Calculated properties

1. Mn diffusion along the Σ5 (310)[001] symmetric tilt grain boundary in fcc Ir: RPBE (remark: the same calculation in r2SCAN missed its lab check; may depend on the cell's width) migration barrier of the Mn interstitial or interstitialcy (along [001]) 1.07 eV